Computed values

Within rev-vdW-DF2//r2SCAN+rVV10, the reaction [C2H5S]* + Ru(tmm)(CO)3 → [C2H5S]Ru(tmm)(CO)2* + CO (Ru(tmm)(CO)3 = tricarbonyl(trimethylenemethane)ruthenium) at a full inhibitor layer of ethanethiol (bound by EtSH → C2H5S* + ½ H2; 6.1 per nm²) on pristine Cu(111) (simulation cell cross-section 1.48 nm²) (remark: not checked against measurements; from a constrained structure, not a true saddle; other bonds change too; the true top may be higher) is found to have an apparent activation energy relative to the separated reactants of 2.23 eV and an E<sub>a</sub> from the adsorbed state of 2.49 eV. The reaction Hf-N + NH3 → Hf-NH2 + H-N of one molecule with one Hf-N bond in Hf<sub>2</sub>Si<sub>2</sub>O<sub>5</sub>N<sub>2</sub> (amorphous) (a single typical 2.33 Å bond between the attacked Hf (bound to 6 O, 1 N) and the leaving N (bound to 1 Si, 3 Hf, angles to the bond 90°, 101°, 114°)) was studied in r2SCAN on r2SCAN+rVV10 geometries (remark: barely checked against measurements; a learned potential made the glass; other bonds change too; probably about 0.2 eV too low, to judge by coupled cluster on molecules; the search is unsure in glasses with a metal; includes a lasting rearrangement of the glass), where its transition-state energy relative to the gas-phase molecule and pristine glass equals 2.16 eV.